Simulation summary

Formula; Space group; Case; Functional; IE (semilocal DFT) [eV]; Electron affinity χ from a semilocal functional [eV]
rhombohedral GaAlN₂(011̄8) surface; No. 160; -; r2SCAN+rVV10; 6.10; 2.74
TaOCl2; C2/m; (010) surface, atoms: as cut; r2SCAN+rVV10; 5.26; 4.12
ZnIn2Se4; I-4; (100) surface; r2SCAN+rVV10; 6.61; 5.14
CdI2-type MgI2; P-3m1; (0001) surface; r2SCAN+rVV10; 6.47; 2.43
rhombohedral LiBiO₃(0001) surface; No. 148; -; r2SCAN+rVV10; 7.40; 5.68
monoclinic Na₈HgCd₃Br₁₆(001) surface; No. 6; -; r2SCAN+rVV10; 7.76; 5.46
tetragonal InCrO₄Cl(001) surface; No. 85; -; r2SCAN+rVV10; 8.45; 5.92
trigonal NaPbI₃(112̄0) surface; No. 156; atoms: as cut; r2SCAN+rVV10; 5.50; 3.80
BeAl2Te4; I-4; (100) surface; r2SCAN+rVV10; 5.92; 4.01
litharge (PbO); -; (001) slab; r2SCAN+rVV10; 4.28; 2.90
cubic CsLiWO₄(110) surface; No. 216; against: GaAs; r2SCAN+rVV10; 7.56; 2.72
defect chalcopyrite CdGa2Se4; I-4; (110) surface, atoms: as cut; r2SCAN+rVV10; 6.34; 4.53